First-principles data

Crystal	Symmetry	System	Method	Remark	Result
NbPd	C2/m, no. 12	(100) surface, 9.1 Å thick	r2SCAN+SOC	-	E_vac − E_F 4.36 eV
Pb₈SSe₆Te	Cmmm, no. 65	neutral Te(Pb) (next to 6 Se), 32-atom supercell	DFT-HSE06	doubtful	net spin magnetic moment per cell 0.000 μB; max. atomic spin moment m_s 0.000 μB
delafossite copper aluminum dioxide	R3̄m, no. 166	Ge(Cu), substituted fraction x = 1/7	optB86b-vdW	doubtful: it includes the strain energy of another functional's geometry	ΔE_sub 0.89 eV
PdNiGe	P31m	Ga substituting for Ge (next to 6 Ni and 3 Pd), 1 in 9	DFT (LDA)	-	average DOS within approximately ±0.4 eV of the Fermi level 0.371 states/eV per atom